DFT results

| formula | space group | system | functional | remark | ρ(300 K) [μΩ cm] |
|---|---|---|---|---|---|
| HfTi5C6 | P-3m1 | - | PBEsol | - | 14 |
| Al4 Pd5 Zn1 | #123 | - | PBEsol | - | 9 |
| HfZrSiP | R3m | on the lattice of HfZrAsP | r2SCAN | doubtful | 132 |
| B1 Ru1 | #109 | - | r2SCAN | - | 29 |
| MgPdZn2 | P4/mmm | - | PBEsol | - | 6 |
| BaPd2Sb | R-3m | - | r2SCAN | - | 32 |
| PdAg3 | I4/mmm | - | r2SCAN | - | 2 |
| Cu1 Mo1 Ni2 | #123 | cell parameters taken from MoPt$_{2}$Cu | r2SCAN | - | 22 |
| Pd2 Pt1 Zn1 | #47 | - | PBEsol | - | 13 |
| Mg1 O1 Sr3 | #221 | - | r2SCAN | - | 43 |
| Ag1 C2 Sn1 Ti4 | #187 | cell parameters taken from MgTi$_{4}$SnC$_{2}$ | PBEsol | - | 38 |
| AuCd-type NbPt | - | - | r2SCAN | - | 18 |
| Ga1 Nb2 | #139 | - | PBEsol | - | 43 |
| Au1 Si1 Sr1 | #51 | - | PBEsol | - | 20 |
| Al2 Ca1 Zn2 | #139 | - | r2SCAN | - | 9 |
| VW | Pm-3m | 1 + 1 superlattice | r2SCAN | - | 8 |